Simulation summary

We ran r²SCAN on Rh$_{Cu}$ in SrCu$_2$O$_2$ in I4$_1$/amd (1 in 12) (remark: doubtful: the cell isn't fully relaxed) and found that its M$_{tot}$ per cell is 0.000 μB and its maximum local spin moment is 0.249 μB.
We ran r2SCAN+rVV10 on N$_{O}$ (site 1 of 3) in CaHfGeO$_5$ in C2/c (1 in 20) and found that its M$_{tot}$ per cell is 1 μB and its maximum local spin moment is 0.705 μB.